Within harmonic transition-state theory on RPBE//rev-vdW-DF2, the H-transfer step from adsorbed CH2CHO to the Mo(110) surface, CH2CHO* → CH2CO* + H* is found to have a log10 of the forward rate constant in s⁻¹ at 200 °C of 8.4, a log10 of the forward rate constant in s⁻¹ at 300 °C of 9.3, a log10 of the forward rate constant in s⁻¹ at 400 °C of 9.9 and a log10 of the reverse rate coefficient in s⁻¹ per surface site at 300 °C, for unit coverages of the reacting species of 5.7.
the dissociation step *Ru(C2H4)F4 → *RuF4 + *C2H4 on the (0001) facet of Ru was studied in harmonic transition-state theory on rev-vdW-DF2 (remark: this method missed its lab check on barriers), where its log10 of the forward rate constant in s⁻¹ at 200 °C equals 6.8, its log10 of the forward rate constant in s⁻¹ at 300 °C equals 7.8, its log10 of the forward rate constant in s⁻¹ at 400 °C equals 8.5 and its log10 of the reverse rate coefficient in s⁻¹ per surface site at 300 °C, for unit coverages of the reacting species equals 4.7.